According to RPBE//rev-vdW-DF2, the reaction BCl3* → BCl2* + Cl* on Mo(321) precovered with 23.4 B per nm² (1.11 nm² cell) (remark: the layer has a lower arrangement that the search missed; the saddle has no imaginary mode on a rigid slab; the surface itself rearranges; counts from the reactant's rearranged layer; the clean surface was searched harder than the layer) has a ΔE_a,app (covered − clean), with gas-phase reference states of 1.52 eV.
At the optB88-vdW//rev-vdW-DF2 level, the reaction Ru(dmbd)(CO)3* + O* → Ru(CO)3* + CH3C(CH2)C(CH2)(CH3)O* on Ru(0001) precovered with 5.0 O per nm² (1.59 nm² cell, dmbd: 2,3-dimethylbutadiene) (remark: the same calculation in rev-vdW-DF2 missed its lab check on clean surfaces' barriers; only an estimate, as no saddle converged; the clean surface's cell may differ in width; the clean surface's value is doubtful) shows a ΔE_a,app (covered − clean), with gas-phase reference states of 2.19 eV.